Simulation summary

CsAgTeS$_{3}$ [P2$_{1}$/c], point defect Se$_\text{S}$ (site 3 of 3), 1 in 12 | PBEsol+D3(BJ) (remark: doubtful: it includes the strain energy of another functional's geometry) | energy of substitution: 0.45 eV
orthorhombic perovskite potassium niobium oxide, point defect W$_\text{Nb}$, 1 in 6 | mBEEF (remark: doubtful: it includes the strain energy of another functional's geometry) | energy of substitution: 3.09 eV